First-principles data

Mo (Im-3m), copper atoms randomly occupying molybdenum lattice sites, concentration of 6.0 per 100 host sites by PBEsol -> Fermi-level DOS per atom 0.62 states/(eV atom)
RuO2 (P42/mnm), interstitial Cl, Cl takes a site of O and pushes that atom out, under 1 bar of Cl2, if no compound forms by r2SCAN (remark: not checked against measurements; run without spin, though r2SCAN would give the crystal moments) -> log₁₀ solubility of Cl (Cl/host atomic ratio) at 100 °C -75.0, log₁₀ solubility of Cl (Cl/host atomic ratio) at 400 °C -43.6, log₁₀ solubility of Cl (Cl/host atomic ratio) at 800 °C -29.1
amorphous Al2O3 sandwiched between TaN(001) electrodes, Al atom (bonded to 5 O at 1.82 to 2.05 Å; 3.1 Å into the amorphous Al2O3 from the electrode's outer plane) in a stack by PBEsol ΔSCF on r²SCAN geometries (remark: atoms' shifts narrowly missed their lab check; one small model of the interface; the stack has a lower, rebuilt form; a final state screened by an electron from the metal, up to 1 eV under the poorly screened one; the shift's zero is unsure by a few tenths of an eV; the frozen core made Al's shifts 12% off in test molecules) -> ΔE_B(Al 2p) relative to the a-Al2O3 average taken 3–5.5 Å from the metal electrode 0.36 eV, Al 2p core-level shift in the initial-state approximation with respect to the mean line in the amorphous Al2O3 between 3 and 5.5 Å from the metal 0.62 eV, final-state term of ΔE_B(Al 2p) relative to the mean line 3–5.5 Å from the metal in a-Al2O3 -0.26 eV
Nb (Im-3m), dissolved La by PBEsol on r²SCAN geometries (remark: the same calculation in r2SCAN missed its lab check on differences between solutes) -> equilibrium activation energy for diffusion by the vacancy mechanism, relative to its most stable site 3.04 eV
shorted VN/BaTiO3/VN ferroelectric capacitor (tetragonal P4mm film, all layers (001)-oriented), 16 cation planes thick, ending in TiO2 below and BaO above, rock-salt VN strained to fit the film, abrupt single-domain model, polarized toward the top interface by RPBE on r²SCAN+rVV10 geometries (remark: not checked against measurements; carriers spilled into the film in r2SCAN+rVV10, so barriers and fields reflect a pinned band edge, not the interface) -> E_⊥ in the film (normal to the film plane, negative if opposing P) 0.3 MV/cm
clean InP(110) surface with an adsorbed Zn_2 cluster, most stable flat-lying geometry by r²SCAN+rVV10 -> smallest Zn-Zn separation within the cluster 2.90 angstrom, closest contact with a surface P atom 2.46 angstrom, Bader net charge on the supported cluster (positive = electron-deficient) 0.41 e, cluster net spin magnetic moment from Hirshfeld analysis 0.0 μ_B, binding energy of the cluster to the surface, relative to the free cluster in the same frozen geometry (positive if bound) 1.99 eV
Cu (Fm-3m), Br atom adsorption on the (111) surface, hcp-hollow adsorption of Br at a close-packed step (type B, triangular microfacet), binding to 1 Cu in the edge row and 2 in the terrace, Br–Br spacing 7.6 Å along the step, unreconstructed vicinal (332) with 11.7 Å terraces by PBEsol -> height relative to the unrelaxed step edge 1.95 angstrom, lateral distance from the unrelaxed step edge (positive towards the lower terrace) -1.29 angstrom, d_min(Br-Cu) 2.42 angstrom
the reaction AlClI3* → AlClI2* + I* on Al-terminated D023-ZrAl3(110) by harmonic transition-state theory on optB88-vdW//rev-vdW-DF2 (remark: the same calculation in rev-vdW-DF2 missed its lab check on barriers; an earlier saddle may be higher) -> log10 of the forward rate constant in s⁻¹ at 200 °C 12.1, log10 of the forward rate constant in s⁻¹ at 300 °C 12.2, log10 of the forward rate constant in s⁻¹ at 400 °C 12.3, common logarithm of the rate constant of the back reaction in s⁻¹ per site, at 300 °C and unit coverages 2.2